[binary-encounter-Bethe (BEB) theory on G0W0 levels//ωB97X-D3(BJ)] gaseous AlH(SH), name: hydrido(sulfanyl)aluminium (remark: not checked against measurements): total EI cross section (10 eV) = 0.320 Å², total EI cross section (12 eV) = 1.06 Å², total EI cross section (15 eV) = 2.53 Å², total EI cross section (20 eV) = 4.78 Å², total EI cross section (30 eV) = 7.24 Å², total EI cross section (50 eV) = 8.49 Å²
[r2SCAN on r2SCAN+rVV10 geometries] clean (-111) face of ZrO2 in the monoclinic phase, F atom (bonded to Cl, and to Zr of the surface; one of 2 alike) of intact adsorbed ClF3, coverage 0.75 × 10¹⁴ cm⁻² (remark: at best metastable, as a reacted form is lower; less sure, as electrons probably drifted into a level that the hole pulls down): net Bader charge of the core-ionized fluorine atom, core-hole charge included = 0.02 e, adsorbate's uptake of Bader electrons in response to core ionisation (overstates the charge transfer) = 0.32
[HSE06 ΔSCF on r2SCAN+rVV10 geometries] H-capped Si(111) with H bonded 1:1 to the top-layer Si atoms, surface Si atom (bonded to 3 Si, and to C of the adsorbate; level with the adsorbate-free surface's top heavy atom) beside reacted CH2 (turned into CH3 (with H from the slab, on Si)), coverage 0.87 × 10¹⁴ cm⁻² (remark: other products may be lower): Si 2p3/2 binding energy (referenced to the vacuum level of the adsorbate-free surface, calibrated to one measured line) = 104.22 eV, Si 2p3/2 relative binding energy (substrate line set to zero) = 0.16 eV
[transition-state theory with Eckart tunneling on r2SCAN-D4//ωB97X-D3(BJ)] the gas-phase ligand exchange Ir(acac)(cod) + AlCl3 → Ir(cod)Cl + Al(acac)Cl2, acac: acetylacetonate, cod: 1,5-cyclooctadiene (remark: not checked against measurements; a lower saddle may exist; overstated, as the saddle lies below the reactants): log10(k_∞/cm³ molecule⁻¹ s⁻¹) at 100 °C = -14.1, log10(k_∞/cm³ molecule⁻¹ s⁻¹) at 200 °C = -14.4, log10(k_∞/cm³ molecule⁻¹ s⁻¹) at 300 °C = -14.6, log10(k_∞/cm³ molecule⁻¹ s⁻¹) at 400 °C = -14.7
[LAK ΔSCF on r2SCAN geometries] amorphous InGaO_x (In/Ga = 2/1), In atom (neighbours O at 2.10, 2.10, 2.12, 2.24 and 2.26 Å; nearest metal Ga at 3.18 Å; 2.59 Å from the defect) at interstitial H (charge +1; as a hydroxyl; nearest metals In at 2.6 Å, In at 2.6 Å, In at 2.8 Å, Ga at 2.8 Å and Ga at 3.0 Å) (remark: not checked against measurements; a learned potential made the glass; without the cell's charged background, about 0.2 eV higher per unit of positive charge): core-electron binding energy shift ΔCEBE of In 3d from the In mean in the defect-free film = 0.48 eV
[r2SCAN-D4//ωB97X-D3(BJ)] ReF5 + SiCl3F abstraction channel of the gas-phase ReF6 + SiCl3 reaction (remark: the same calculation in ωB97M-V missed its lab check on transition metals' reaction enthalpies; strong spin-orbit coupling is left out): ΔH_r(T = 298 K) = -210.9 kJ/mol
[r2SCAN] amorphous InGaO_x (In/Ga = 1/5), Ga atom (with a share of the trapped electrons; neighbours O at 1.94, 2.00, 2.01 and 2.20 Å; nearest metal Ga at 2.54 Å; 3.38 Å from the defect) at interstitial H (charge -1; as a hydroxyl; nearest metals Ga at 2.4 Å, Ga at 2.5 Å, Ga at 2.5 Å, Ga at 2.7 Å and Ga at 2.8 Å) (remark: such values missed their lab check; a learned potential made the glass; metals trap two of the electrons, and in HSE06 such forms are almost never as stable as charge +1): ⁷¹Ga QCC (C_Q) = -13.6 MHz, electric-field-gradient (EFG) asymmetry η = 0.14
[r2SCAN+rVV10] MgF2(110) surface, ligand transfer F* + B(CH3)3 → CH3* + BF(CH3)2, which hands CH3 to a top Mg atom (originally bonded to 5 F), lateral cell area of 1.58 nm²: Bader charge of the reacting Mg at the TS = 1.77 e, Bader charge of the reacting F at the TS = -0.89 e, Bader charge of the reacting B at the TS = 2.07 e, Bader charge of the reacting C at the TS = -0.50 e
[DD-PBE0] O interstitial in amorphous Ga-Zn-O (Ga:Zn = 5:1) (remark: a learned potential made the glass; not checked against measurements, and a related check on crystals missed): SD of the (0/-2) CTL over sites = 0.18 eV, standard deviation over sites of the (0/-2) transition level above the valence band maximum = 0.19 eV
[RPBE//r2SCAN+rVV10] α-cristobalite SiO2(101) surface with 4.9 single silanol groups/nm², reaction O-AlMe2* + iPrOH → O-AlMe(OiPr)* + CH4 (co-reactant's ligand exchange; following O-H* + AlMe3 → O-AlMe2* + CH4; the grafted Al is bonded to one O and one OH of the surface), periodic cell with a 1.63 nm² cross section (remark: r2SCAN+rVV10 missed its lab check on barriers): E_a (from the adsorbed state) = 0.76 eV, E_TS relative to the separated reactants = 0.44 eV, ΔE‡_rev (adsorbed products → TS) = 1.34 eV
[PBEsol on HSE06 geometries] 4H-SiC, Pt at the Si position, 4H polytype, charge -1, spin 3/2, on the hexagonal site of Si, about C3v symmetry, nucleus: Si with 4 C at 1.84 to 1.90 Å, 3.11 Å from the atom with the most spin, mean of 3 alike (remark: the isotropic part lacks core polarization): A_iso(²⁹Si) = -4.89 MHz, anisotropic ²⁹Si hyperfine constant b (A∥ = a + 2b) = -0.48 MHz
[RPBE on r2SCAN geometries] substitutional Y on the Cu site in amorphous Cu50Ta50, averaged over sites (remark: not checked against measurements; a learned potential made the glass; some hops differ from the host atom's; only 2 sites gave a value; sites were chosen for an easy hop of the host's atom): energy gained on bringing a Cu vacancy from far away to a neighbouring site = 0.88 eV
[HISS] HfZrO4 (space group Pc, no. 7), complex of W at the Hf position and a H interstitial defect, total magnetic moment 2 μB for q = +1 and 1 μB for q = 0, metastable configuration at q = +1 (remark: a lower electronic state was found; such values missed their lab check): ΔE_rel at q = +1, initial geometry q = 0 = 3.64 eV, ΔE_rel at q = 0, initial geometry q = +1 = 2.14 eV
[PBEsol] Ta (space group Im-3m), Zn on Ta's site at the 1/2⟨111⟩ 71° mixed dislocation, Burgers vector 1/2⟨111⟩, line along ⟨111⟩, glide plane (110), one defect per 8.5 Å of line: shortest interatomic distance to Zn in the bulk crystal = 2.84 Å, Löwdin atomic charge on Zn (bulk) = 1.11 e
[LDA on PBEsol geometries] Ti45Si30C25 in the amorphous state, structure obtained by quenching the liquid (remark: some light atoms bonded to each other; a learned potential made the glass): electronic density of states at the Fermi energy = 0.53 states/(eV atom)
[r2SCAN+rVV10] fluorinated wurtzite ZnO(0001), with 5.6 bridging F per nm², O atom (in C2H3O2; bonded to C, and to Zn of the surface; one of 2 alike) of reacted acetic acid (split into C2H3O2 (on Zn) and H (on F)), coverage 0.92 × 10¹⁴ cm⁻² (remark: the slab has an unscreened polarization field; other products may be lower): bonded O–C distance = 1.29 Å, oxygen–zinc bond distance to the surface = 2.11 Å, vertical distance above the highest heavy atom of the adsorbate-free surface = 0.4 Å
[RPBE//rev-vdW-DF2] SiH3Cl adsorbed on Ru/Si-terminated CsCl-type RuSi(110) precovered with 6.2 CO per nm², simulation cell of 0.97 nm² in the surface plane (remark: the same calculation in rev-vdW-DF2 missed its lab check on clean surfaces; it may split as it lands): adsorption energy ΔE_ads (exothermic negative) = 0.12 eV
[RPBE//r2SCAN+rVV10] gold (100) surface, bare before adsorption, with 5.9 × 10¹⁴ I atoms/cm² adsorbed, removal of one surface atom as AuI3(g), lateral cell area of 1.34 nm² (remark: not checked against measurements; an upper bound): removal energy at the easiest site found, with any ligands taken from the surface = 1.08 eV
[rev-vdW-DF2] SiH3 adsorbed on Si-terminated NiSi2(111) precovered with 7.8 Cl per nm², 1.15 nm² cell (remark: this method missed its lab check on clean surfaces; the surface itself rearranges; the layer rearranges into a higher form than its reference, and a lower one may exist): formation energy ΔE_f with respect to gaseous SiH4 and H2 = 0.73 eV, adsorption energy relative to that on the clean surface (positive = destabilized) = 1.38 eV
[DD-PBE0 on HSE06 geometries] β-Ga2O3 (space group C2/m, no. 12), complex of Ca at the Ga position and a H interstitial defect, charge +1, spin 1/2, on the Ga site with 6 O at a mean 2.00 Å, about C1 symmetry, nucleus: Ca with 6 O at 2.14 to 2.31 Å, part of the defect, 2.31 Å from the atom with the most spin: ⁴³Ca quadrupolar coupling constant C_Q = 4.26 MHz, Voronoi atomic spin population ρ = -0.001 electrons
[rev-vdW-DF2] Al/Ru-terminated RuAl(110) with adsorbed cyclo-CH2CH2CH2CH2CH2 (remark: this method missed its lab check on binding energies): harmonic Gibbs free energy of adsorption at 10 Pa and 200 °C = 0.46 eV, harmonic Gibbs free energy of adsorption at 10 Pa and 300 °C = 0.71 eV, harmonic Gibbs free energy of adsorption at 10 Pa and 400 °C = 0.95 eV
[HSE06 on r2SCAN geometries] GaSb (space group F-43m, no. 216), Te_Sb at the Ga core of the 90° Shockley partial dislocation, Burgers vector 1/6⟨112⟩, line along ⟨110⟩, glide plane (111), core structure: glide set, with the double-period reconstruction, one defect per 17.3 Å of line (remark: the same calculation in r2SCAN missed its lab check in Si; includes the potential of a charged line, which depends on the cell; an electronic state is unsure): defect–dislocation binding energy at E_F = E_V + 0.1 eV, positive for attraction = 0.47 eV, defect–dislocation binding energy at E_F = E_V + 0.68 eV, positive for attraction = 0.47 eV
[PBEsol ΔSCF on r2SCAN+rVV10 geometries] bare Cu(111) surface, F atom (bonded to S; F-S 1.69 Å; one of 2 alike) of intact adsorbed SF4, coverage 1.14 × 10¹⁴ cm⁻² (remark: not checked against measurements): ΔE_B(F 1s) + Φ(adsorbate-free surface), relative to gaseous SF4 F bonded to S at 1.66 Å = -2.95 eV
[harmonic transition-state theory on RPBE//rev-vdW-DF2] the reaction HCl* → Cl* + H* on Si-terminated Mo3Si(110) precovered with 11.8 N per nm², 1.35 nm² cell (remark: the surface itself rearranges; the layer rearranges into a higher form than its reference, and a lower one may exist; the layer has a lower arrangement that the search missed; counts from the reactant's rearranged layer; the top may be too high, as its layer is in a higher form than the reactant's; may include a further rebuilding of the surface; the barrier may be far too high, as the top wasn't joined to the reactant; no saddle, as the path falls straight to the products): log10 of the reverse reaction rate per site in s⁻¹ at unit coverages and 300 °C = -11.5